Simulation summary

Mg2Ga2Al3 (C2/m), (100) surface, 9.4 Å film
functional: r²SCAN
average distance from each atom to its closest neighbor: 2.671 Å
slab thickness between the outermost nuclei: 7.874 Å
smallest interatomic separation: 2.581 Å

Ni4Zn3Ge (I4/mmm), (100) surface, 9.6 Å film
functional: r²SCAN
average distance from each atom to its closest neighbor: 2.424 Å
slab thickness between the outermost nuclei: 8.207 Å
smallest interatomic separation: 2.319 Å

Sr2Ag2In (C2/c), (100) surface plane, 15.4 Å film
functional: r²SCAN
average distance from each atom to its closest neighbor: 2.997 Å
slab thickness between the outermost nuclei: 13.52 Å
smallest interatomic separation: 2.822 Å

Ba2YOsO6 (Fm-3m), (110) surface, 5.9 Å film
functional: r²SCAN
remark: not the ground state
average distance from each atom to its closest neighbor: 2.101 Å
slab thickness between the outermost nuclei: 5.107 Å
smallest interatomic separation: 1.850 Å

FeRhAl2 (P4/mmm), (110) surface plane, 6.2 Å film
functional: r²SCAN
average distance from each atom to its closest neighbor: 2.472 Å
slab thickness between the outermost nuclei: 4.480 Å
smallest interatomic separation: 2.402 Å

CaYAgAl (F-43m), (110) surface, 7.7 Å film
functional: r²SCAN
average distance from each atom to its closest neighbor: 3.040 Å
slab thickness between the outermost nuclei: 5.633 Å
smallest interatomic separation: 2.909 Å

Sc2Zr3Zn2 (R3m), (11-20) surface plane, 4.8 Å film
functional: r²SCAN
average distance from each atom to its closest neighbor: 2.818 Å
slab thickness between the outermost nuclei: 2.800 Å
smallest interatomic separation: 2.757 Å

K3OBr (P4/mbm), (100) surface plane, 7.3 Å film
functional: HSE06
average distance from each atom to its closest neighbor: 2.635 Å
slab thickness between the outermost nuclei: 6.143 Å
smallest interatomic separation: 2.380 Å